We ran harmonic transition-state theory on r2SCAN+rVV10//rev-vdW-DF2 on the reaction IrCp(CO)2* → IrCp(CO)* + CO* on Ir(211) precovered with 5.5 H per nm² (surface cell area 1.82 nm²) (remark: the same calculation in rev-vdW-DF2 missed its lab check on clean surfaces' barriers; may be too fast, as any rise to the separated fragments isn't counted) and found that its log10 of the reactive sticking coefficient at 300 °C, neglecting site blocking by the layer is 0.0.
We ran r²SCAN on a B dopant on a Ga site paired with a N self-interstitial (B_{Ga}–Nᵢ) in gallium mononitride (defect charge -1, Cs point symmetry) and found that its defect bond length d_N-B (shortest) is 1.443 angstrom and its total spin moment m_spin is 0 μ_B.